Simulation summary

compound; system; functional; remark; E_removal (neutral SiF3 to infinite separation, unrelaxed) [eV]
Si(100)-(2×1):H surface (initially one H per dimer atom) with HF added at a coverage of 2.5 nm⁻²; recoil ejection of SiF3 from the surface, center-of-mass impulse on SiF3 along the outward normal, with its Si atom 0.93 Å below the highest atom and 1 Si-Si bond to the substrate, cell area 1.18 nm², T = 0 K; DFT-r2SCAN; this method missed its lab check on differences between elements' cohesive energies; 2.85